Formula & Space group & Case & Functional & Ionization potential (IP) [eV] & experiment \\
\hline
(100)-oriented InAl$_{2}$P$_{2}$As surface & No. 44 & 6.0 Å thin film & DFT-PBE & 5.50 & - \\
(11$\bar{2}$0)-oriented Hg$_{2}$ZnS$_{2}$Se surface & No. 156 & 8.3 Å thin film & DFT-HSE06 & 6.23 & - \\
CsI3 & Pnma & (001) surface, 10.1 Å film & DFT-PBEsol & 5.92 & - \\
(11$\bar{2}$0)-oriented Sn$_{2}$SeTe surface & No. 166 & 8.6 Å thin film & DFT-PBEsol & 4.55 & - \\
(11$\bar{2}$0)-oriented ilmenite NaSbO$_{3}$ surface & No. 148 & 10.7 Å thin film & DFT-PBEsol & 7.00 & - \\
(010)-oriented BiSeI surface & No. 62 & 4.2 Å thin film & DFT-PBE & 6.00 & BiSeI (Pnma): ionisation energy = 6.3 eV (approximate; BiOI contamination observed on sample surface) \\
(111)-oriented fluorite CdF$_{2}$ surface & - & 15.6 Å thin film & HSE06@PBE & 9.90 & CdF2 (Fm-3m): ionisation energy = 11.7 eV (photoemission threshold, UPS) \\
(0001)-oriented rhombohedral In$_{2}$O$_{3}$ surface & - & 4.8 Å thin film & HSE06@PBE & 6.66 & In2O3 (Ia-3): ionisation energy = 8.15 eV \\